{"formula": "CaPd2P2 (calcium palladium phosphide)", "sg": "I4/mmm", "xc": "r2SCAN", "formation enthalpy [eV atom⁻¹]": -0.93}
{"formula": "Ba3Te2O9", "sg": "P6_3/mmc", "xc": "r²SCAN+rVV10", "density ρ [g/cm³]": 6.39, "formation energy with respect to competing phases [meV/atom]": -29, "energy of cohesion [eV atom⁻¹]": 4.90}
{"formula": "Ba4SiP4(100)", "sg": "P-43n", "xc": "r2SCAN", "remark": "may be polar", "specific surface energy [J/m²]": 0.51}
{"formula": "Ag2PbF8", "sg": "C2/m", "case": "(001) surface", "xc": "r²SCAN+rVV10", "E_vac − E_VBM [eV]": 7.74}
{"formula": "Pd4Al intermetallic", "sg": "I4/m", "xc": "r2SCAN", "shear modulus G [GPa]": 40, "Young modulus [GPa]": 112}
{"formula": "ThPd5Ag2 intermetallic", "sg": "I4/mmm", "xc": "the Boltzmann equation for a metal (on r²SCAN's electron-phonon coupling, with PBEsol's spin-orbit correction)", "electron mean free path λ at 300 K (r2SCAN, with any SOC correction) [nm]": 34.1, "phonon contribution to the electrical resistivity at 300 K at the r2SCAN level, with any spin-orbit coupling (SOC) correction included [micro-ohm cm]": 16.00, "r2SCAN resistivity of a square wire of width 8 nm at 300 K, including any spin-orbit correction [micro-ohm cm]": 28.3, "Drude transport lifetime τ_tr at T = 300 K [fs]": 38.6, "ρ_max/ρ_min over directions (r2SCAN, SOC-corrected where applicable)": 2.39, "ρ_ph(300 K) along the best-conducting direction (r2SCAN, SOC-corrected where applicable) [micro-ohm cm]": 9.79}
{"formula": "Er2CoGe2 (erbium cobalt germanide)", "sg": "C2/m", "xc": "r2SCAN", "compression modulus [GPa]": 97}
{"formula": "Cs2W(O2)4", "sg": "P21/c", "xc": "r²SCANh", "remark": "without LO-TO splitting", "ω_max(Γ) [cm⁻¹]": 957}